DFT results

chlorine–nitrogen-vacancy complex in the vicinity of the Si(001)–Si3N4 interface, in the silicon, 0.1 Å away from interface 1 by HSE (remark: one site in one model; shallow levels aren't counted; the defect moves or rebonds away from this site; includes a wider rearrangement of the stack) => stable charge with the Fermi level at the VBM of Si 2 e, stable charge with the Fermi level at the CBM of Si 0.00 e
a Si dangling bond (backed by two O and one Si) with added S near the interface of SiO2 on Si(001) (model 2), 0.9 Å into the amorphous SiO2 from interface 1 by r²SCAN (remark: one site in one model; shallow levels aren't counted; a lower structure may be missing; the passivant also bonds to other atoms; includes a wider rearrangement of the stack; its rebonding leaves an atom further out short of a bond) => stable charge with the Fermi level at the VBM of Si 0.00 e, stable charge with the Fermi level at the CBM of Si -1 e